Simulation summary

We ran r²SCAN on an O atom (bonded to 1 In, 2 Ga and 1 Zn; 2.51 Å from the defect) at an O vacancy holding two H (charge +2; as one H on metal and a hydroxyl; the missing O was bonded to 1 In, 1 Ga and 2 Zn; nearest metals Ga at 1.8 Å, Zn at 2.1 Å, In at 2.3 Å, Zn at 2.5 Å and Zn at 3.3 Å) in amorphous InGaZnO4 (cooled at 270 K/ps) (remark: such values missed their lab check; a learned potential made the glass) and found that its electric quadrupole coupling constant C_Q of the O-17 nucleus is 1.96 MHz and its asymmetry parameter η of the electric field gradient tensor is 0.12.